DFT results

We ran r2SCAN+rVV10 with HSE06 band edges on the cubic CoSi(100)/cubic In₂O₃(100) interface (remark: this method failed a lab check: a barrier's change between two metals on one substrate) and found that its Schottky barrier Φn is -0.49 eV and its Schottky barrier Φp is 3.09 eV. When Sr on Ga2AsP(110) is calculated with r2SCAN with HSE06 band edges (remark: this method failed a lab check: a barrier's change between two contacts on one III–V crystal; this method failed a lab check: a barrier's change between two nitrides or other such compounds on Si or Ge), the Schottky barrier Φn is 0.83 eV and the Schottky barrier Φp is 0.97 eV. We ran r²SCAN on yttrium impurity on the Ti site at the C49 TiSi₂(010)/Si(001) interface (1.69×10¹⁴ per cm²) (remark: a lone dopant may differ; an idealized interface; this method failed its lab check) and found that its n-type SBH is 0.36 eV and its Schottky barrier height for holes is 0.42 eV. When the orthorhombic CaAg(010)/trigonal Nd₂O₂Se(0001) interface is calculated with r2SCAN+rVV10 with HSE06 band edges (remark: this method failed a lab check: a barrier's change between two metals on one substrate; 4f levels left out), the Schottky barrier Φn is 0.30 eV and the Schottky barrier Φp is 2.68 eV. When the tetragonal MoO₂(100)/orthorhombic BaTiO₃(100) interface is calculated with r2SCAN+rVV10 with HSE06 band edges (remark: this method failed a lab check: a barrier's change between two metals on one substrate), the Schottky barrier Φn is 2.83 eV and the Schottky barrier Φp is 0.68 eV. When PbO(001) with a CuAu(101) overlayer is calculated with r2SCAN+rVV10 with HSE06 band edges, the Schottky barrier Φn is 0.91 eV. We ran r2SCAN+rVV10 with HSE06 band edges on the orthorhombic SrSn(001)/trigonal HfS₂(0001) interface (remark: this method failed a lab check: a barrier's change between two metals on one substrate) and found that its Schottky barrier Φn is 0.23 eV and its Schottky barrier Φp is 1.62 eV. When baddeleyite-type HfO₂(1̄11) with a Ni(111) overlayer is calculated with r2SCAN+rVV10 with HSE06 band edges, the Schottky barrier Φn is 2.27 eV. Experimentally, Ni on HfO2 has a Schottky barrier for electrons of 3.4 eV (ALD film on (100) Si, internal photoemission). We ran r2SCAN+rVV10 with HSE06 band edges on Sb(0001) on SiC(10−10) (4H structure) and found that its Schottky barrier Φn is 1.63 eV. When the ZrSi₂/Si(110) interface, with Er segregation is calculated with r2SCAN with HSE06 band edges (remark: this method failed its lab check; 4f levels left out), the Schottky barrier Φn is 0.51 eV and the Schottky barrier Φp is 0.61 eV. We ran r2SCAN+rVV10 with HSE06 band edges on Nb₂O₅(110) with an Ir(111) overlayer and found that its Schottky barrier Φn is 1.50 eV. When the orthorhombic Ga(111)/hexagonal CaTa₄O₁₁(101̄2) interface is calculated with r2SCAN+rVV10 with HSE06 band edges (remark: this method failed a lab check: a barrier's change between two metals on one substrate), the Schottky barrier Φn is 0.98 eV and the Schottky barrier Φp is 3.97 eV. We ran r2SCAN with HSE06 band edges on the Ni₂B/6H-SiC(0001̄) interface (remark: this method failed its lab check) and found that its Schottky barrier Φn is 1.41 eV and its Schottky barrier Φp is 1.50 eV. When the cubic Al(110)/tetragonal InGaP₂(112) [zincblende (110)] interface is calculated with r2SCAN+rVV10 with HSE06 band edges (remark: this method failed a lab check: a barrier's change between two metals on one substrate), the Schottky barrier Φn is 1.04 eV and the Schottky barrier Φp is 0.74 eV. We ran r2SCAN+rVV10 with HSE06 band edges on Pmmn Ag3Sn(001) on Pbcn MgTe2O5(010) (remark: this method failed a lab check: a barrier's change between two metals on one substrate) and found that its Schottky barrier Φn is 1.44 eV and its Schottky barrier Φp is 1.83 eV. We ran r2SCAN with HSE06 band edges on the YTe/diamond(100) interface (remark: this method failed its lab check) and found that its Schottky barrier Φn is 4.10 eV and its Schottky barrier Φp is 1.20 eV. We ran r2SCAN with HSE06 band edges on the Ta₃Au/O-terminated diamond(100) interface (remark: this method failed its lab check) and found that its Schottky barrier Φn is 2.98 eV and its Schottky barrier Φp is 2.31 eV. We ran r2SCAN+rVV10 with HSE06 band edges on monolayer InSe on PdTe2 (remark: this method failed a lab check: a barrier's change between two contacts, against spectra) and found that its Schottky barrier Φn is 0.665 eV and its Schottky barrier Φp is 1.747 eV. When the MgIn/ZnO(0001) interface is calculated with r2SCAN with HSE06 band edges (remark: this method failed its lab check), the Schottky barrier Φn is -1.09 eV and the Schottky barrier Φp is 3.59 eV. When NbRh on α-Ga2O3(11-20) is calculated with r2SCAN with HSE06 band edges (remark: this method failed its lab check), the Schottky barrier Φn is 0.75 eV and the Schottky barrier Φp is 3.87 eV. We ran r2SCAN with HSE06 band edges on the ZrNi₂Ga/AlAs(110) interface (remark: this method failed its lab check) and found that its Schottky barrier Φn is 0.86 eV and its Schottky barrier Φp is 1.14 eV. When the VNi₃/AlGaN₂(0001̄) interface is calculated with r2SCAN with HSE06 band edges (remark: this method failed its lab check), the Schottky barrier Φn is 1.98 eV and the Schottky barrier Φp is 2.20 eV. When the Hf₅Si₃/6H-SiC(0001̄) interface is calculated with r2SCAN with HSE06 band edges (remark: this method failed its lab check), the Schottky barrier Φn is 0.61 eV and the Schottky barrier Φp is 2.30 eV. We ran r2SCAN with HSE06 band edges on the ScGa₃/AlSb(001) interface (remark: this method failed its lab check) and found that its Schottky barrier Φn is 1.16 eV and its Schottky barrier Φp is 0.41 eV.